adsorbed CH2CN → adsorbed CHCN + adsorbed H on η2-CuAl(001) with Al/Cu termination, lattice axes labelled so that b < c < a was studied in RPBE//rev-vdW-DF2, where its transition-state energy relative to the adsorbed reactant equals 1.33 eV.